Simulation summary

Formula & System & Theory & Remark & Result \\
\hline
a bilayer of SnSSe (Se-Sn-S from the bottom) on ZrS2 midway between AbC AbC and AbC BcA stacking & sites lettered from the bottom, anions in capitals, strained to a common lattice & optB86b-vdW & not checked against measurements & potential step (top vacuum minus bottom vacuum) -288.6 mV \\
a bilayer of HfSSe (S-Hf-Se from the bottom) in AbC AbC stacking & sites lettered from the bottom, anions in capitals & r2SCAN+rVV10 & not checked against measurements & potential step (top vacuum minus bottom vacuum) -81.0 mV; electron transfer from the bottom layer to the top layer -0.36 ×10¹² cm⁻² \\
PtSSe (S-Pt-Se from the bottom) on PtSe2 bilayer midway between AbC AbC and AbC BcA stacking & stacking written from the bottom layer up, anion sites capitalized, lattice mismatch fully accommodated by strain & rev-vdW-DF2 & not checked against measurements & potential step (top vacuum minus bottom vacuum) 472.0 mV \\
AbA Ca-stacked BP on WSSe, with the WSSe atomic planes Se, W, S from the bottom up & stacking written from the bottom layer up, anion sites capitalized, lattice mismatch fully accommodated by strain & HSE06-D3(BJ) on r2SCAN+rVV10 geometries & not checked against measurements & potential step (top vacuum minus bottom vacuum) -643.0 mV \\